DFT results

GeSb2Te4 (R3m)
functional: rev-vdW-DF2
total-energy difference E − E_R-3m: -106.8 meV atom⁻¹